Calculated properties

Compound	Space group	Case	Method	Remark	Result	measured
B2 HfCo	-	-	DFT-PBEsol	doubtful	total magnetic moment per atom 0.3 μ_B/atom	-
In$_{2}$Te$_{2}$S	Cm	(010) slab, 6.4 Å film	DFT (LDA)	-	E$_{vac}$ − E$_{VBM}$ 5.4 eV	-
InGaSe$_{2}$	P6$_{3}$mc	-	PET-OMAD-S+D3(BJ) (machine-learned potential)	-	Hill-averaged shear modulus G$_{H}$ 16.35 GPa; E$_{VRH}$ 42.42 GPa; elastic stiffness constant C$_{11}$ 75.73 GPa; elastic stiffness constant C$_{12}$ 26.94 GPa; elastic stiffness constant C$_{13}$ 14.48 GPa; elastic stiffness constant C$_{33}$ 56.52 GPa	-
In$_{3}$GaP$_{2}$As$_{2}$	Cm	(010) slab, 10.4 Å film	PET-OMat-S (machine-learned potential)	-	surface energy σ 0.5 J/m^2	-
AuCuSn$_{2}$	P-3m1	(11-20) slab, 8.6 Å film	DFT-PBEsol	-	density of states within about 0.2 eV of the Fermi energy 0.482 states/eV per atom	-
TaNb$_{5}$AsP$_{5}$	Cm	neutral phosphorus self-interstitial, 36-atom cell, from the pure elements	SevenNet-l3i5 (machine-learned potential)	-	ΔE$_{f}$ 2.4 eV	-
B2 LaHg	-	(110) slab, 13.8 Å film	DFT-PBE	-	density of states within about 0.2 eV of the Fermi energy 1.340 states/eV per atom	-
YInN$_{2}$	P4/nmm	(100) slab, 5.2 Å film	DFT-PBE	-	⟨d$_{NN}$⟩ 2.273 angstrom; film thickness measured between the outermost atomic centers 3.281 angstrom; shortest interatomic distance 2.238 angstrom	-
R8 Si	R-3	neutral interstitial carbon, 32-atom cell, from the pure elements	DFT-PBEsol	doubtful: it includes the strain energy of another functional's geometry	ΔE$_{f}$ 2.3 eV	-
Ag	Fm-3m	(001) surface, 8.3 Å film	DFT (LDA)	doubtful: it includes the strain energy of another functional's geometry	surface energy σ 1.2 J/m^2	Ag (Fm-3m): mean surface energy = 1.14 J/m² (crystal-vapour)
hcp Hf	P63/mmc	(0001) surface, 12.6 Å film	DFT-PBE	-	density of states within about 0.2 eV of the Fermi energy 1.142 states/eV per atom	-
TiNbN$_{2}$	P-6m2	(11-20) slab, 8.8 Å film	DFT-PBEsol	doubtful: it includes the strain energy of another functional's geometry	surface energy σ 3.0 J/m^2	-
beta-MoGe$_{2}$	-	(001) slab, 8.2 Å film	DFT-PBEsol	-	⟨d$_{NN}$⟩ 2.649 angstrom; film thickness measured between the outermost atomic centers 6.728 angstrom; shortest interatomic distance 2.643 angstrom	-
C15 CaPt2	Fd-3m	neutral B interstitial, 24-atom cell	DFT-PBE	-	density of states within about 0.4 eV of the Fermi energy 0.543 states/eV per atom	-
SnSiGe$_{2}$	I-42d	(110) slab, 4.2 Å film, hydrogen-capped	HSE06@PBE	-	E$_{vac}$ − E$_{VBM}$ 5.4 eV	-
Mg$_{2}$PtSi	P6$_{3}$/mmc	neutral missing magnesium atom, 32-atom cell, from the pure elements	SCAN	doubtful: it includes the strain energy of another functional's geometry	ΔE$_{f}$ -0.3 eV	-